Computed values

Calculations on a surface Hf atom (bonded to 4 F and 4 O; 2.2 Å below the adsorbate-free surface's top heavy atom; one of 2 alike) beside intact adsorbed acetone on F-terminated m-HfO2(-111) (18.3 F nm⁻²) (coverage 0.76 per nm²) with HSE06 ΔSCF on r²SCAN+rVV10 geometries (remark: its lab check passed, but had no case like this; the surface is metastable, as it has a lower form; its calibration, in a metal, may not carry over; a bond of the surface opens; less sure for a transition metal in a compound) yield a core-level Hf 4f7/2 binding energy (from the vacuum level of the adsorbate-free surface, calibrated to one measured line) of 24.83 eV.